Task: estimate the r2SCAN result for Dy2O6S (C2/c, monoclinic).
Answer: elastic constant C44 85.1 GPa, elastic constant C55 48.3 GPa, elastic constant C66 45.1 GPa, elastic constant C15 -12.5 GPa, elastic constant C25 14.0 GPa and elastic constant C35 4.9 GPa

Task: estimate the r2SCAN result for intermetallic Ni2Pt8Ga (C2/m, monoclinic).
Answer: average volume per atom 14.5 Å3/atom

Q: What does r2SCAN give for MgPd4Pt2 (C2/m)?
A: The per-atom electron population of the occupied Pd(4d) states is 9.4, the palladium 4d band centre (filled states only, Fermi level at zero) is -2.61 eV, the per-atom electron population of the occupied Pt(5d) states is 9.0 and the platinum 5d band centre (filled states only, Fermi level at zero) is -3.01 eV.

Task: estimate the r2SCAN result for intermetallic Pu5Ir3 (I4/mcm, tetragonal).
Answer: heat of formation -0.64 eV/atom

Task: estimate the r2SCAN result for intermetallic SrScPt2 (R-3m, rhombohedral).
Answer: plasma frequency 3.53 eV, r.m.s. Fermi speed 4.74 ×10⁵ m/s, ρ·λ 20.2 ×10⁻¹⁶ Ω m², lowest plasma frequency ωp 3.39 eV, highest plasma frequency ωp in any direction 3.79 eV and resistivity × MFP along the best axis 17.4 ×10⁻¹⁶ Ω m²

Task: estimate the r2SCAN result for Y3PdIn2Al3 (P-62m).
Answer: size of the Al NMR quadrupolar coupling CQ 5.09 MHz and highest Al NQR frequency 1.49 MHz

Task: estimate the r2SCAN result for palladium silicide (Pd5Si3) (C2/c, monoclinic).
Answer: shortest Pd–Si distance 2.42 Å

Task: estimate the r2SCAN result for intermetallic NbPtGa (P-6m2, hexagonal).
Answer: plasma frequency 3.00 eV, r.m.s. Fermi speed 3.02 ×10⁵ m/s, ρ·λ 18.8 ×10⁻¹⁶ Ω m², lowest plasma frequency ωp 2.97 eV, highest plasma frequency ωp in any direction 3.01 eV and resistivity × MFP along the best axis 17.5 ×10⁻¹⁶ Ω m²

Q: What does r2SCAN give for intermetallic Sc4Ir2Ga (R-3m, rhombohedral)?
A: The imaginary dielectric function ε2 (interband only) at 0.5 eV is 41, the imaginary dielectric function ε2 (interband only) at 0.75 eV is 39, the imaginary dielectric function ε2 (interband only) at 1 eV is 28, the imaginary dielectric function ε2 (interband only) at 1.25 eV is 26, the imaginary dielectric function ε2 (interband only) at 1.5 eV is 21 and the imaginary dielectric function ε2 (interband only) at 2 eV is 15.

Q: What does r2SCAN give for Tb3Ni6Ga2 (Im-3m)?
A: The per-atom electron population of the occupied Tb(5d) states is 2.3, the terbium 5d band centre (filled states only, Fermi level at zero) is -2.49 eV, the per-atom electron population of the occupied Ni(3d) states is 8.9, the nickel 3d band centre (filled states only, Fermi level at zero) is -2.02 eV, the per-atom electron population of the occupied Ga(4s) states is 1.2 and the gallium 4s band centre (filled states only, Fermi level at zero) is -7.35 eV.

Q: What does r2SCAN give for intermetallic SrAu3Ga (I4mm, tetragonal)?
A: The shortest Au–Ga distance is 2.46 Å and the shortest Sr–Au distance is 3.39 Å.

Task: estimate the r2SCAN result for lithium calcium tin nitride (LiCaSnN) (I4mm, tetragonal).
Answer: bare intraband plasma frequency ħω_p 4.94 eV, lowest unscreened intraband plasma energy over electric-field directions 2.02 eV, lowest volume plasmon energy Ep 2.36 eV, width of the transparency window above the plasmon 0.00 eV, plasmonic quality factor −ε1/ε2 at 633 nm 0.09 and solar absorptance of an opaque sample 46 %